When a single gas-phase pair of neutral Be and Ir atoms (ΔE = E_pair − ΣE_atom, lowest electronic state identified) is calculated with scalar-relativistic r2SCAN (remark: not checked against measurements), the interatomic potential at 0.15 Å is 8967.0 eV, the interatomic potential at 0.2 Å is 4942.1 eV, the interatomic potential at 0.25 Å is 3016.8 eV, the interatomic potential at 0.3 Å is 1976.8 eV, the interatomic potential at 0.35 Å is 1347.0 eV and the interatomic potential at 0.4 Å is 939.9 eV. We ran scalar-relativistic MP2 on the isolated neutral Cl–Cl diatomic system (ΔE = E_pair − ΣE_atom, lowest electronic state identified) (remark: not checked against measurements) and found that its interatomic potential at 1.4 Å is 7.875 eV, its interatomic potential at 1.5 Å is 3.218 eV, its interatomic potential at 1.6 Å is 0.399 eV, its interatomic potential at 1.8 Å is -2.116 eV and its interatomic potential at 2 Å is -2.578 eV. We ran scalar-relativistic PBE0 on an isolated pair of neutral F and Mo atoms (lowest electronic state found, relative to the separate atoms) (remark: not checked against measurements) and found that its interatomic potential at 0.5 Å is 766.7 eV, its interatomic potential at 0.6 Å is 424.6 eV, its interatomic potential at 0.7 Å is 233.8 eV, its interatomic potential at 0.8 Å is 131.9 eV, its interatomic potential at 0.9 Å is 76.64 eV and its interatomic potential at 1 Å is 45.41 eV. When a single gas-phase pair of neutral Ne and K atoms (ΔE = E_pair − ΣE_atom, lowest electronic state identified) is calculated with scalar-relativistic MP2 (remark: not checked against measurements), the interatomic potential at 0.4 Å is 913.1 eV, the interatomic potential at 0.45 Å is 691.3 eV, the interatomic potential at 0.5 Å is 517.2 eV, the interatomic potential at 0.6 Å is 288.4 eV, the interatomic potential at 0.7 Å is 169.2 eV and the interatomic potential at 0.8 Å is 105.7 eV. When an isolated pair of neutral Mo and Ag atoms (lowest electronic state found, relative to the separate atoms) is calculated with scalar-relativistic LDA (remark: not checked against measurements), the interatomic potential at 2.2 Å is -1.255 eV and the interatomic potential at 2.4 Å is -1.865 eV. When a single gas-phase pair of neutral Pd and La atoms (ΔE = E_pair − ΣE_atom, lowest electronic state identified) is calculated with scalar-relativistic CCSD(T) (remark: not checked against measurements), the interatomic potential at 2 Å is -1.999 eV and the interatomic potential at 2.2 Å is -3.343 eV. We ran scalar-relativistic CCSD(T) on an isolated pair of neutral Li and Na atoms (lowest electronic state found, relative to the separate atoms) (remark: not checked against measurements) and found that its interatomic potential at 0.25 Å is 533.1 eV, its interatomic potential at 0.3 Å is 367.6 eV, its interatomic potential at 0.35 Å is 269.7 eV, its interatomic potential at 0.4 Å is 208.2 eV, its interatomic potential at 0.45 Å is 165.0 eV and its interatomic potential at 0.5 Å is 130.2 eV. We ran scalar-relativistic LDA on a single gas-phase pair of neutral N and Pb atoms (ΔE = E_pair − ΣE_atom, lowest electronic state identified) (remark: not checked against measurements; lacks spin-orbit coupling, which matters here) and found that its interatomic potential at 0.8 Å is 179.7 eV, its interatomic potential at 0.9 Å is 110.4 eV, its interatomic potential at 1 Å is 67.97 eV, its interatomic potential at 1.1 Å is 41.07 eV, its interatomic potential at 1.2 Å is 23.77 eV and its interatomic potential at 1.3 Å is 12.66 eV. When a single gas-phase pair of neutral Li and Ar atoms (ΔE = E_pair − ΣE_atom, lowest electronic state identified) is calculated with scalar-relativistic ωB97M-V (remark: not checked against measurements), the interatomic potential at 0.05 Å is 11050.4 eV, the interatomic potential at 0.07 Å is 7057.9 eV, the interatomic potential at 0.1 Å is 4208.7 eV, the interatomic potential at 0.125 Å is 2972.9 eV, the interatomic potential at 0.15 Å is 2211.2 eV and the interatomic potential at 0.2 Å is 1360.5 eV. When a single gas-phase pair of neutral Hf and Os atoms (ΔE = E_pair − ΣE_atom, lowest electronic state identified) is calculated with scalar-relativistic Hartree-Fock (remark: not checked against measurements), the interatomic potential at 1 Å is 267.6 eV. When a single gas-phase pair of neutral He and Y atoms (ΔE = E_pair − ΣE_atom, lowest electronic state identified) is calculated with scalar-relativistic Hartree-Fock (remark: not checked against measurements), the interatomic potential at 2.2 Å is 0.550 eV, the interatomic potential at 2.4 Å is 0.412 eV, the interatomic potential at 2.6 Å is 0.316 eV, the interatomic potential at 2.8 Å is 0.241 eV, the interatomic potential at 3 Å is 0.179 eV and the interatomic potential at 3.25 Å is 0.120 eV. We ran scalar-relativistic r2SCAN on a single gas-phase pair of neutral Si and Au atoms (ΔE = E_pair − ΣE_atom, lowest electronic state identified) (remark: not checked against measurements) and found that its interatomic potential at 1.2 Å is 48.45 eV, its interatomic potential at 1.3 Å is 29.52 eV, its interatomic potential at 1.4 Å is 17.41 eV, its interatomic potential at 1.5 Å is 9.571 eV, its interatomic potential at 1.6 Å is 4.469 eV and its interatomic potential at 1.8 Å is -0.914 eV. When an isolated pair of neutral Ni and Tc atoms (lowest electronic state found, relative to the separate atoms) is calculated with scalar-relativistic MP2 (remark: not checked against measurements), the interatomic potential at 0.7 Å is 546.5 eV. We ran scalar-relativistic LDA on an isolated pair of neutral Cs and W atoms (lowest electronic state found, relative to the separate atoms) (remark: not checked against measurements) and found that its interatomic potential at 0.4 Å is 8591.8 eV, its interatomic potential at 0.45 Å is 5943.2 eV, its interatomic potential at 0.5 Å is 4256.5 eV, its interatomic potential at 0.6 Å is 2341.9 eV, its interatomic potential at 0.7 Å is 1344.9 eV and its interatomic potential at 0.8 Å is 798.4 eV. We ran scalar-relativistic Hartree-Fock on a single gas-phase pair of neutral Li and Sc atoms (ΔE = E_pair − ΣE_atom, lowest electronic state identified) (remark: not checked against measurements) and found that its interatomic potential at 1.3 Å is 7.702 eV, its interatomic potential at 1.4 Å is 5.708 eV, its interatomic potential at 1.5 Å is 4.392 eV, its interatomic potential at 1.6 Å is 3.481 eV, its interatomic potential at 1.8 Å is 2.293 eV and its interatomic potential at 2 Å is 1.517 eV. We ran scalar-relativistic CCSD(T) on a single gas-phase pair of neutral Be and Ca atoms (ΔE = E_pair − ΣE_atom, lowest electronic state identified) (remark: not checked against measurements; less sure, as one determinant describes the pair poorly) and found that its interatomic potential at 1.2 Å is 14.38 eV, its interatomic potential at 1.3 Å is 10.83 eV, its interatomic potential at 1.4 Å is 8.519 eV, its interatomic potential at 1.5 Å is 6.910 eV, its interatomic potential at 1.6 Å is 5.703 eV and its interatomic potential at 1.8 Å is 3.985 eV. When a single gas-phase pair of neutral Na and Te atoms (ΔE = E_pair − ΣE_atom, lowest electronic state identified) is calculated with scalar-relativistic ωB97M-V (remark: not checked against measurements; the basis may hold a barely bound electron too tightly), the interatomic potential at 0.2 Å is 10206.2 eV and the interatomic potential at 0.4 Å is 2075.0 eV. When a single gas-phase pair of neutral Sc and Rb atoms (ΔE = E_pair − ΣE_atom, lowest electronic state identified) is calculated with scalar-relativistic MP2 (remark: not checked against measurements), the interatomic potential at 2.6 Å is 1.226 eV, the interatomic potential at 2.8 Å is 0.946 eV and the interatomic potential at 3 Å is 0.790 eV. When a single gas-phase pair of neutral Na and Hf atoms (ΔE = E_pair − ΣE_atom, lowest electronic state identified) is calculated with scalar-relativistic ωB97M-V (remark: not checked against measurements; lacks spin-orbit coupling, which matters here), the interatomic potential at 1.5 Å is 13.49 eV, the interatomic potential at 1.6 Å is 9.439 eV, the interatomic potential at 1.8 Å is 4.912 eV, the interatomic potential at 2 Å is 2.718 eV, the interatomic potential at 2.2 Å is 1.534 eV and the interatomic potential at 2.4 Å is 0.778 eV. When a single gas-phase pair of neutral Ne and In atoms (ΔE = E_pair − ΣE_atom, lowest electronic state identified) is calculated with scalar-relativistic ωB97M-V (remark: not checked against measurements), the interatomic potential at 1.8 Å is 2.862 eV, the interatomic potential at 2 Å is 1.366 eV, the interatomic potential at 2.2 Å is 0.665 eV, the interatomic potential at 2.4 Å is 0.320 eV, the interatomic potential at 2.6 Å is 0.147 eV and the interatomic potential at 2.8 Å is 0.060 eV. When a single gas-phase pair of neutral F and Fe atoms (ΔE = E_pair − ΣE_atom, lowest electronic state identified) is calculated with scalar-relativistic CCSD(T) (remark: not checked against measurements), the interatomic potential at 1.5 Å is -3.019 eV. We ran scalar-relativistic Hartree-Fock on a single gas-phase pair of neutral Rb and Te atoms (ΔE = E_pair − ΣE_atom, lowest electronic state identified) (remark: not checked against measurements) and found that its interatomic potential at 0.3 Å is 11256.7 eV, its interatomic potential at 0.35 Å is 7721.5 eV, its interatomic potential at 0.4 Å is 5350.7 eV, its interatomic potential at 0.45 Å is 3801.2 eV, its interatomic potential at 0.5 Å is 2795.2 eV and its interatomic potential at 0.6 Å is 1626.7 eV. When an isolated pair of neutral Ag and Cs atoms (lowest electronic state found, relative to the separate atoms) is calculated with scalar-relativistic LDA (remark: not checked against measurements), the interatomic potential at 1.4 Å is 48.06 eV, the interatomic potential at 1.5 Å is 31.42 eV, the interatomic potential at 1.6 Å is 20.42 eV, the interatomic potential at 1.8 Å is 8.169 eV, the interatomic potential at 2 Å is 2.638 eV and the interatomic potential at 2.2 Å is 0.090 eV. We ran scalar-relativistic CCSD(T) on a single gas-phase pair of neutral Si and Bi atoms (ΔE = E_pair − ΣE_atom, lowest electronic state identified) (remark: not checked against measurements; lacks spin-orbit coupling, which matters here) and found that its interatomic potential at 1 Å is 146.0 eV, its interatomic potential at 1.1 Å is 95.21 eV, its interatomic potential at 1.2 Å is 63.16 eV, its interatomic potential at 1.3 Å is 42.13 eV, its interatomic potential at 1.4 Å is 27.86 eV and its interatomic potential at 1.5 Å is 17.97 eV.